Simulation summary

- Mn2GdSi2 (I4/mmm, tetragonal): HSE06 calculated VBM–CBM gap 0.00 eV
- Sm-type Li, (0001) surface, 5.0 Å thin film: BLYP N(E) within ~0.2 eV of EF 0.553 states/eV per atom
- Ir2HfMg (P4/mmm, tetragonal): OFR2 (remark: doubtful: it includes the strain energy of another functional's geometry) heat of formation -0.84 eV per atom
- CdAt3 (C2), Br substituting for At (site 1 of 4), 1 in 24: LDA (remark: doubtful: it includes the strain energy of another functional's geometry) substitutional energy -0.74 eV